DFT results

## ZrTi₂V in P4/mmm
r²SCAN results
average interband ε₂ between 800 and 2500 nm: 37